First-principles data

SnCdO2, two-dimensional structure / MACE-MPA-0 (machine-learned potential) / formation energy per atom -1.08 eV per atom
Ge2Sb2STe4 (Cm, #8) / DFT-r2SCAN (remark: doubtful: it includes the strain energy of another functional's geometry) / formation energy per atom -0.05 eV per atom
SnGe3SSe3 (Pm) / DFT (LDA) (remark: doubtful: it includes the strain energy of another functional's geometry) / formation energy per atom -0.28 eV per atom
LiLu4AlS8 (F-43m, #216) / DFT-PBEsol / formation energy per atom -1.80 eV per atom
ZrVSi2 (P2_1/m, #11) / WC / formation energy per atom -0.64 eV per atom
CuSnTeSe (R3m, #160) / PET-OMat-S (machine-learned potential) / formation energy per atom -0.16 eV per atom
AlGa3N2Sb2 (Cm, #8) / SevenNet-l3i5 (machine-learned potential) (remark: doubtful: it includes the strain energy of another functional's geometry) / formation energy per atom 0.03 eV per atom
PbSi4C4Sn (P3m1, #156) / PET-MAD-S 1.6 (machine-learned potential) / formation energy per atom 0.28 eV per atom